With r²SCAN, we obtain for La6Ag5Zn in Immm a volume per atom of 27.6 A^3/atom.
Calculations on Ag4SF in P-1 with r²SCAN yield a volume per atom of 17.0 A^3/atom.